C6H2PO2F5 in P21 by r²SCAN+rVV10 => C 2p orbital occupancy per atom 2.4, carbon 2p band centre (filled states only, valence band top at zero) -5.65 eV, H 1s orbital occupancy per atom 0.7, hydrogen 1s band centre (filled states only, valence band top at zero) -5.82 eV, P 3p orbital occupancy per atom 1.8, phosphorus 3p band centre (filled states only, valence band top at zero) -5.79 eV
intermetallic La4Cd3Tl in #166 by r²SCAN => La 5d orbital occupancy per atom 2.4, centroid of the occupied La 5d PDOS (EF = 0) -1.42 eV, La 4f orbital occupancy per atom 0.1, centroid of the occupied La 4f PDOS (EF = 0) -0.88 eV, Cd 4d orbital occupancy per atom 9.9, centroid of the occupied Cd 4d PDOS (EF = 0) -8.91 eV
intermetallic La2NiGa3 in #69 by r²SCAN => La 5d orbital occupancy per atom 2.0, centroid of the occupied La 5d PDOS (EF = 0) -1.92 eV, La 4f orbital occupancy per atom 0.1, centroid of the occupied La 4f PDOS (EF = 0) -1.22 eV, Ni 3d orbital occupancy per atom 8.9, centroid of the occupied Ni 3d PDOS (EF = 0) -1.62 eV
Tl6CdF8 in R-3 by r²SCAN => F 2p orbital occupancy per atom 5.6, fluorine 2p band centre (filled states only, valence band top at zero) -2.76 eV
intermetallic Zr3Rh2Cu in #65 by r²SCAN => Zr 4d orbital occupancy per atom 3.0, centroid of the occupied Zr 4d PDOS (EF = 0) -2.65 eV, Rh 4d orbital occupancy per atom 8.3, centroid of the occupied Rh 4d PDOS (EF = 0) -3.24 eV, Cu 3d orbital occupancy per atom 9.7, centroid of the occupied Cu 3d PDOS (EF = 0) -3.40 eV
CuV2P4O14 in #14 by r²SCAN+U => Cu 3d orbital occupancy per atom 9.2, copper 3d band centre (filled states only, valence band top at zero) -3.16 eV, V 3d orbital occupancy per atom 3.0, vanadium 3d band centre (filled states only, valence band top at zero) -2.46 eV, P 3p orbital occupancy per atom 1.1, phosphorus 3p band centre (filled states only, valence band top at zero) -7.10 eV
Zr2Se2S in #15 by r²SCAN => Zr 4d orbital occupancy per atom 2.9, Se 4p orbital occupancy per atom 4.6, centroid of the occupied Se 4p PDOS (EF = 0) -3.93 eV, S 3p orbital occupancy per atom 4.5, centroid of the occupied S 3p PDOS (EF = 0) -4.76 eV
hafnium titanium cobalt arsenide HfTi2Co4As4 in #6 by r²SCAN => Hf 5d orbital occupancy per atom 3.2, centroid of the occupied Hf 5d PDOS (EF = 0) -3.22 eV, Ti 3d orbital occupancy per atom 3.0, centroid of the occupied Ti 3d PDOS (EF = 0) -2.22 eV, Co 3d orbital occupancy per atom 7.9, centroid of the occupied Co 3d PDOS (EF = 0) -2.06 eV
Ba2PuTcO6 in Fm-3m by r²SCAN+U => Tc 4d orbital occupancy per atom 4.7, technetium 4d band centre (filled states only, valence band top at zero) -3.50 eV, O 2p orbital occupancy per atom 4.9, oxygen 2p band centre (filled states only, valence band top at zero) -3.62 eV
Ti6CN in #12 by r²SCAN => Ti 3d orbital occupancy per atom 2.8, centroid of the occupied Ti 3d PDOS (EF = 0) -1.55 eV, C 2p orbital occupancy per atom 3.4, centroid of the occupied C 2p PDOS (EF = 0) -3.61 eV, N 2p orbital occupancy per atom 4.2, centroid of the occupied N 2p PDOS (EF = 0) -5.33 eV
intermetallic Sr2Ir in #12 by r²SCAN => Ir 5d orbital occupancy per atom 8.7, centroid of the occupied Ir 5d PDOS (EF = 0) -1.71 eV
intermetallic Y2CoGa3 in #8 by r²SCAN => Ga 4p orbital occupancy per atom 2.3, centroid of the occupied Ga 4p PDOS (EF = 0) -2.63 eV
titanium tantalum sulfide TiTa3S6 in #182 by r²SCAN => Ti 3d orbital occupancy per atom 2.8, centroid of the occupied Ti 3d PDOS (EF = 0) -2.86 eV, Ta 5d orbital occupancy per atom 4.0, S 3p orbital occupancy per atom 4.5, centroid of the occupied S 3p PDOS (EF = 0) -4.75 eV
rubidium manganese plutonium chloride RbMnPuCl6 in #163 by r²SCAN+U => Rb 4p orbital occupancy per atom 6.0, rubidium 4p band centre (filled states only, valence band top at zero) -9.95 eV, Mn 3d orbital occupancy per atom 5.2, manganese 3d band centre (filled states only, valence band top at zero) -3.38 eV, Pu 6d orbital occupancy per atom 1.7, Pu 5f orbital occupancy per atom 5.2
barium nickel copper arsenide Ba2NiCuAs2 in #187 by r²SCAN => As 4s orbital occupancy per atom 1.7, centroid of the occupied As 4s PDOS (EF = 0) -10.42 eV, As 4p orbital occupancy per atom 4.5, centroid of the occupied As 4p PDOS (EF = 0) -2.50 eV
strontium palladium silicide SrPd5Si3 in #63 by r²SCAN => Pd 4d orbital occupancy per atom 9.3, centroid of the occupied Pd 4d PDOS (EF = 0) -3.69 eV, Si 3p orbital occupancy per atom 2.9, centroid of the occupied Si 3p PDOS (EF = 0) -3.64 eV
intermetallic La2IrPdCu in #129 by r²SCAN => La 5d orbital occupancy per atom 2.1, centroid of the occupied La 5d PDOS (EF = 0) -2.40 eV, La 4f orbital occupancy per atom 0.2, centroid of the occupied La 4f PDOS (EF = 0) -1.93 eV, Ir 5d orbital occupancy per atom 8.1, centroid of the occupied Ir 5d PDOS (EF = 0) -2.19 eV
Ga2Se2S in #9 by r²SCAN => Ga 4s orbital occupancy per atom 1.0, gallium 4s band centre (filled states only, valence band top at zero) -7.18 eV, Ga 4p orbital occupancy per atom 1.7, Se 4p orbital occupancy per atom 4.4, selenium 4p band centre (filled states only, valence band top at zero) -2.66 eV, S 3p orbital occupancy per atom 4.6
Gd2B3C2 in #65 by r²SCAN => C 2p orbital occupancy per atom 3.4, centroid of the occupied C 2p PDOS (EF = 0) -4.59 eV
intermetallic Mg3Rh2AuIn3 in #189 by r²SCAN => Rh 4d orbital occupancy per atom 8.6, centroid of the occupied Rh 4d PDOS (EF = 0) -2.16 eV, Au 5d orbital occupancy per atom 9.7, centroid of the occupied Au 5d PDOS (EF = 0) -5.42 eV, In 5s orbital occupancy per atom 1.3, centroid of the occupied In 5s PDOS (EF = 0) -6.07 eV
Ag4SbTe in #123 by r²SCAN => Te 5s orbital occupancy per atom 1.8, centroid of the occupied Te 5s PDOS (EF = 0) -11.68 eV, Te 5p orbital occupancy per atom 4.8, centroid of the occupied Te 5p PDOS (EF = 0) -3.11 eV
intermetallic YFeIn4 in #63 by r²SCAN => Y 4d orbital occupancy per atom 2.1, centroid of the occupied Y 4d PDOS (EF = 0) -2.11 eV, Fe 3d orbital occupancy per atom 6.8, centroid of the occupied Fe 3d PDOS (EF = 0) -2.22 eV, In 5s orbital occupancy per atom 1.1, centroid of the occupied In 5s PDOS (EF = 0) -5.68 eV
Cu11Ga3 in Amm2 by r²SCAN => Cu 3d orbital occupancy per atom 9.7, centroid of the occupied Cu 3d PDOS (EF = 0) -3.34 eV, Ga 4s orbital occupancy per atom 1.3, centroid of the occupied Ga 4s PDOS (EF = 0) -7.32 eV, Ga 4p orbital occupancy per atom 2.9, centroid of the occupied Ga 4p PDOS (EF = 0) -4.04 eV
intermetallic Ca2In9Sn in #123 by r²SCAN => In 5s orbital occupancy per atom 1.3, centroid of the occupied In 5s PDOS (EF = 0) -4.88 eV, In 5p orbital occupancy per atom 2.0, centroid of the occupied In 5p PDOS (EF = 0) -3.05 eV, Sn 5s orbital occupancy per atom 1.6, centroid of the occupied Sn 5s PDOS (EF = 0) -6.33 eV